Calculated properties

amorphous InGaZnO4 of low density (5.24 g/cm³), Ga atom (bonded to 4 O; 3.68 Å from the defect) at an O vacancy holding one H (charge -1; as H on metal; the missing O was bonded to 2 In and 1 Zn; nearest metals In at 1.6 Å, In at 1.8 Å, Zn at 2.2 Å, Zn at 2.6 Å and In at 3.4 Å)
functional: r2SCAN
remark: such values missed their lab check; a learned potential made the glass; metals trap two of the electrons, and in HSE06 such forms are almost never as stable as charge +1; the sign means little, as η is near 1
⁷¹Ga QCC (C_Q): -7.6 MHz
EFG asymmetry parameter η: 0.90